Simulation summary

Calculations on tetragonal MnFe4Ni15 (P4/mmm) with r2SCAN+rVV10 yield a density of states within about 0.4 eV of the Fermi level of 0.566 states/eV per atom, a spin polarisation near the Fermi level of -47.66 % and a largest spin moment on one atom of 3.624 μB.
Calculations on Sc4C2SbP (P-6m2) with LDA yield a density of states within about 0.4 eV of the Fermi level of 0.262 states/eV per atom.
Calculations on N at the C position (N_C) (site 2 of 3) in triclinic HfTi3Mo4C8 (P-1) (1 in 24) with PBEsol yield a density of states within about 0.4 eV of the Fermi level of 0.314 states/eV per atom.
With PBEsol, we obtain for vanadium at the W position in cubic WCr (Pm-3m) (12.5% V) a density of states within about 0.4 eV of the Fermi level of 0.570 states/eV per atom.
Calculations on trigonal ZrNb2MoN4 (P3m1) with PET-MAD-S 1.6 (machine-learned potential) yield a lowest optical phonon at the zone centre (negative if imaginary) of 104.3 cm⁻¹.
With r2SCAN, we obtain for monoclinic La6GeSe5(010) (C2/m) (19.3 Å film) a mean distance to the nearest neighbour of 3.016 Å, a distance between the film's outermost nuclei of 17.42 Å and a shortest distance between two atoms of 2.901 Å.
Calculations on Ge at the Sb position (Ge_Sb) in rhombohedral CaZnSbH (R-3m) (1 in 8) with r2SCAN yield a lattice constant a of 4.310 Å, a lattice constant c of 30.64 Å, a mean distance from the doped site to its 3 nearest neighbours of 2.477 Å and a change in volume per atom of -1.959 %.
Calculations on neutral antisite Co on the Ir sublattice (Co_Ir) in cubic W6IrCo (Pm-3) (32-atom cell, from the pure elements) with SevenNet-l3i5 (machine-learned potential) yield a formation energy of 0.8 eV.
With PBEsol, we obtain for tetragonal RuCo3Si4 (P4/mmm) a density of states within about 0.4 eV of the Fermi level of 0.686 states/eV per atom.
With MS-B86bl, we obtain for Si at the In position (Si_In) in rock-salt indium(III) arsenide (25% Si) a density of states within about 0.4 eV of the Fermi level of 0.422 states/eV per atom.
With r2SCAN, we obtain for S substituting for Cl in La2CN3Cl (Cmmm) (1 in 4) a lattice constant a of 9.529 Å, a lattice constant b of 13.46 Å, a lattice constant c of 3.952 Å, a mean distance from the doped site to its 22 nearest neighbours of 3.607 Å and a change in volume per atom of -0.796 %.
Calculations on Y4Zn3Sn (R-3m) with r2SCAN yield a density of states within about 0.2 eV of the Fermi level of 0.636 states/eV per atom.
With r2SCAN, we obtain for K at the Ca position (K_Ca) (site 1 of 2) in rhombohedral Ca2RuAgO6 (R3) (1 in 14) a substitution energy of 4.5 eV.
Calculations on tetragonal Ti2FePtSb2(110) (I-42d) (6.4 Å film) with LDA yield an electron affinity of 4.2 eV.
Calculations on a (100) film of HfGe2BiO8 (about 10 Å thick, with Se for the outermost O) with HISS (remark: doubtful) yield a work function of 6.4 eV.
With HSE06, we obtain for monoclinic InGa7N8 (Pm) a theoretical widest gap near the Fermi level of 2.576 eV and a theoretical gap between filled and empty levels of 2.576 eV.